Simulation summary

* SnCsI₂Br perovskite (P4/mmm, no. 123), -0.75% uniaxial deformation along [100]: PBEsol lowest optical phonon at the zone centre (negative if imaginary) -89.58 cm⁻¹
* wurtzite beryllium selenide: HSE06@PBE calculated band gap 4.07 eV; vs expt.: BeSe (F-43m): band gap = 4.2 eV